{"formula": "Ge2SbGaTe5", "sg": "P3m1", "case": "Br(Te) (next to 6 Ge), doped with 5% bromine", "xc": "rev-vdW-DF2", "cell length a [Å]": 4.193, "cell parameter along the c axis [Å]": 16.92, "mean distance between the dopant and its 6 nearest neighbours [Å]": 3.074, "volume change per atom [%]": 0.801}